Calculated properties

Q: What does HSE06 give for pyroxene NaMnGe2O6?
A: The computed VBM–CBM gap is 2.7 eV.

Task: estimate the HSE06 result for tetragonal Ba2RhO4 (space group #139).
Answer: maximum magnitude of the atomic-sphere moment μ(Rh) 0.49 μB and maximum magnitude of the atomic-sphere moment μ(O) 0.15 μB